crystal & space group & method & result \\
\hline
Pb$_{4}$SnS$_{3}$Se$_{2}$ & Imm2, no. 44 & r2SCAN & a-axis length 4.257 Å; lattice constant b 6.039 Å; length of lattice vector c 21.32 Å \\
Sc$_{2}$S & P4/nmm, no. 129 & PBEsol & volume 20.0 A^3/atom \\